Simulation summary

formula  system  method  remark  E_t − E_v (+2/+1), a-InGa3Zn2O8 [eV]
an O vacancy with added 2 H near the interface of amorphous Al2O3 on amorphous InGa3Zn2O8  0.7 Å into the amorphous Al2O3 from interface 1  TASK  one site in one model; one charge is only metastable; includes a wider rearrangement of the stack; the same calculation in HSE06 missed its lab check  4.71